First-principles data

We ran r2SCAN+D3(BJ) on HfSnS4 (space group P-3m1, No. 164) and found that its computed smallest direct gap is 2.053 eV.